cubic boron arsenide | harmonic phonons in HSE06 (as a correction to r2SCAN's) | mean phonon frequency by HSE06 450 cm⁻¹ | zero-point energy by HSE06 83.8 meV per atom | lowest frequency by HSE06 among the waves that double the primitive cell (negative if imaginary) 145 cm⁻¹ | top of the phonon spectrum by HSE06 752 cm⁻¹
γ-tellurium dioxide | harmonic phonons in HSE06 (as a correction to r2SCAN's) | mean phonon frequency by HSE06 339 cm⁻¹ | zero-point energy by HSE06 63.0 meV per atom | lowest phonon among the waves that double the cell (negative if imaginary) by HSE06 37 cm⁻¹ | top of the phonon spectrum by HSE06 846 cm⁻¹ | mean force constant of O by HSE06 216 N/m | mean frequency of O's phonons by HSE06 418 cm⁻¹
SrCuBS4 (No. 136) | harmonic phonons in HSE06 (as a correction to r2SCAN's) | mean phonon frequency by HSE06 280 cm⁻¹ | zero-point energy by HSE06 52.0 meV per atom | lowest phonon among the waves that double the cell (negative if imaginary) by HSE06 27 cm⁻¹ | top of the phonon spectrum by HSE06 762 cm⁻¹ | root-mean-square displacement of Cu along one axis at 0 K by HSE06 0.0468 Å | mean force constant of Cu by HSE06 240 N/m
SrAgTeF (No. 129) | harmonic phonons in HSE06 (as a correction to r2SCAN's) | mean phonon frequency by HSE06 125 cm⁻¹ | zero-point energy by HSE06 23.2 meV per atom | lowest phonon among the waves that double the cell (negative if imaginary) by HSE06 31 cm⁻¹ | top of the phonon spectrum by HSE06 336 cm⁻¹ | root-mean-square displacement of Te along one axis at 0 K by HSE06 0.0404 Å | mean force constant of Te by HSE06 81 N/m